{"compound": "Th₅BBi₃", "space_group": "P6₃/mcm", "method": "PBEsol, Reuss's bound at 300 K", "Reuss lower bound on the bulk modulus at T = 300 K from GGA-PBEsol [GPa]": 80.6}
{"compound": "KNaB₂O₄", "space_group": "R3", "method": "DFT-PBEsol", "ρ_calc [g/cm³]": 2.42}
{"compound": "YBeBO₄", "space_group": "I4̄", "method": "at 0 K, r²SCAN", "maximum clamped Pockels coefficient r^S [pm/V]": 2.34, "constant-strain EO figure of merit n³r in the most favorable direction [pm/V]": 14.6, "maximum clamped n³r/ε (ε along the applied field) [pm/V]": 1.45}
{"compound": "magnesium chlorite (Mg(ClO₂)₂)", "space_group": "C2", "method": "HSE06, on the structure from r²SCAN", "HSE06 electronic dielectric constant": 2.54}